We ran r²SCAN molecular dynamics on one impact of a neutral 25 eV He atom on clean W(100) (incidence ⊥ surface, two top-layer W atoms 1.46 and 1.59 Å off the incident axis, slab T = 0 K, depth from the top host atom (+ below, − above)) (remark: one trajectory, not a mean) and found that its projectile depth d(t = 0.4 fs) is -3.17 Å, its projectile depth d(t = 2.3 fs) is -2.52 Å, its projectile depth d(t = 4.1 fs) is -1.87 Å, its projectile depth d(t = 6.1 fs) is -1.22 Å, its projectile depth d(t = 8 fs) is -0.58 Å and its projectile depth d(t = 10.2 fs) is 0.07 Å.
We ran r²SCAN molecular dynamics on one impact of a neutral 25 eV Ar atom on bare p(2×2)-reconstructed Si<sub>0.5</sub>Ge<sub>0.5</sub>(100) surface with buckled dimers (incident along the normal, on a line that passes 0.68 Å from Ge 4.4 Å below the top and 1.25 Å from Si 5.8 Å below the top, slab at 0 K, at the moment of the greatest force on the projectile) (remark: the slab is thin for this impact; one trajectory, not a mean) and found that its depth z of the projectile (z = 0 at the topmost host atom, z > 0 below) is 2.94 Å.
When one impact of a neutral 25 eV Ar atom on Br-Si(100)(2×1) with one Si-Br bond on each dimer atom (incident along the normal, on a line that passes 0.93 Å from Br 2.1 Å above the top and 0.70 Å from Si at the top, slab at 0 K, depths below the host's highest atom, negative above it) is calculated with r²SCAN molecular dynamics (remark: one trajectory, not a mean), the projectile depth d(t = 38.5 fs) is -2.90 Å, the projectile depth d(t = 47.4 fs) is -2.76 Å, the projectile depth d(t = 69.7 fs) is -2.56 Å, the projectile depth d(t = 97.2 fs) is -3.02 Å, the projectile depth d(t = 117.9 fs) is -3.52 Å and the projectile depth d(t = 159.9 fs) is -4.58 Å.
When one impact of a neutral 6.8 eV Xe atom on clean Pt(111) (angle to normal: 30°, impact parameters: 1.27 Å and 1.59 Å (two top-layer Pt atoms), slab temperature: 0 K, depth origin: topmost host atom, positive downward) is calculated with r²SCAN molecular dynamics (remark: one trajectory, not a mean), the projectile depth d(t = 1.3 fs) is -4.32 Å, the projectile depth d(t = 24 fs) is -3.69 Å, the projectile depth d(t = 44.4 fs) is -3.13 Å, the projectile depth d(t = 65 fs) is -2.57 Å, the projectile depth d(t = 86.9 fs) is -2.03 Å and the projectile depth d(t = 103.1 fs) is -1.76 Å.
When one impact of a neutral 5 eV H atom on fluorinated monoclinic HfO2(-111), with 18.3 F per nm² (incident along the normal, aimed at a point 0.1 Å from the highest Hf atom, on a line that passes 0.54 Å from F 1.8 Å above the top and 0.10 Å from Hf at the top, slab at 0 K, depths below the host's highest atom, negative above it) is calculated with r²SCAN molecular dynamics (remark: one trajectory, not a mean), the projectile depth d(t = 11.8 fs) is -1.84 Å, the projectile depth d(t = 14 fs) is -1.63 Å, the projectile depth d(t = 21 fs) is -1.38 Å, the projectile depth d(t = 27.9 fs) is -1.65 Å, the projectile depth d(t = 34.8 fs) is -2.69 Å and the projectile depth d(t = 41.4 fs) is -3.89 Å.
We ran r²SCAN molecular dynamics on one impact of a neutral 25 eV Ar atom on rearranged form of amorphous Si3N4 with F and NH (incident along the normal, aimed at a point 0.1 Å from the highest Si atom, on a line that passes 0.69 Å from F 0.6 Å above the top and 0.10 Å from Si 0.8 Å below the top, slab at 0 K, depths below the host's highest atom, negative above it) (remark: one trajectory, not a mean; a learned potential made the glass) and found that its projectile depth d(t = 1.2 fs) is -3.77 Å, its projectile depth d(t = 7.1 fs) is -3.12 Å, its projectile depth d(t = 13.1 fs) is -2.47 Å, its projectile depth d(t = 19.7 fs) is -1.84 Å, its projectile depth d(t = 29.1 fs) is -1.26 Å and its projectile depth d(t = 42.2 fs) is -0.72 Å.
When one impact of a neutral 42 eV Ar atom on graphite(0001) (incident along the normal, aimed at a point 0.1 Å from the highest C atom, on a line that passes 0.10 Å from C at the top and 1.36 Å from C at the top, slab at 0 K, depths below the host's highest atom, negative above it) is calculated with r²SCAN molecular dynamics (remark: one trajectory, not a mean), the projectile depth d(t = 59 fs) is -0.35 Å, the projectile depth d(t = 74.6 fs) is -1.00 Å, the projectile depth d(t = 84.2 fs) is -1.62 Å and the projectile depth d(t = 94.1 fs) is -2.27 Å.
We ran r²SCAN molecular dynamics on one impact of a neutral 50 eV Ar atom on amorphous SiO2 with 1.4 free OH per nm² (incident at 75° from the normal, on a line that passes 1.57 Å from O 0.6 Å below the top and 1.87 Å from O 0.4 Å below the top, slab at 0 K, depths below the host's highest atom, negative above it) (remark: one trajectory, not a mean; a learned potential made the glass) and found that its projectile depth d(t = 0.8 fs) is -1.75 Å, its projectile depth d(t = 5 fs) is -1.58 Å, its projectile depth d(t = 9.2 fs) is -1.41 Å, its projectile depth d(t = 13.4 fs) is -1.24 Å, its projectile depth d(t = 17.6 fs) is -1.08 Å and its projectile depth d(t = 21.9 fs) is -0.94 Å.
We ran r²SCAN molecular dynamics on one impact of a neutral 25 eV Cl atom on bare Cu(111) (incident along the normal, on a line that passes 0.71 Å from Cu at the top and 1.90 Å from Cu at the top, slab at 0 K, depths below the host's highest atom, negative above it) (remark: one trajectory, not a mean) and found that its projectile depth d(t = 0.7 fs) is -3.21 Å, its projectile depth d(t = 5.9 fs) is -2.58 Å, its projectile depth d(t = 11 fs) is -1.95 Å, its projectile depth d(t = 16.3 fs) is -1.32 Å, its projectile depth d(t = 19.1 fs) is -1.07 Å and its projectile depth d(t = 25.6 fs) is -0.84 Å.
When one impact of a neutral 25 eV Cl atom on clean Ru(0001) (θ<sub>i</sub> = 0° from the normal, aim point 0.1 Å off the topmost Ru, impact parameter b = 0.10 Å (top Ru) and 1.48 Å (Ru, 2.0 Å deep), T<sub>slab</sub> = 0 K, depth = 0 at the topmost host atom, positive downward) is calculated with r²SCAN molecular dynamics (remark: one trajectory, not a mean), the projectile depth d(t = 38.6 fs) is -2.32 Å.
When one impact of a neutral 5 eV H atom on clean Mo(110) (normally incident, aimed 0.87 Å from a top-layer Mo atom and 0.84 Å from one 2.1 Å deep, substrate temperature 0 K, depths relative to the highest substrate atom, negative above it) is calculated with r²SCAN molecular dynamics (remark: one trajectory, not a mean; leaves out the loss to the electrons, which may be larger), the projectile depth d(t = 9.5 fs) is -0.32 Å, the projectile depth d(t = 11.5 fs) is -0.25 Å, the projectile depth d(t = 17.2 fs) is -0.79 Å, the projectile depth d(t = 22.3 fs) is -1.97 Å, the projectile depth d(t = 28 fs) is -2.88 Å and the projectile depth d(t = 34.1 fs) is -3.48 Å.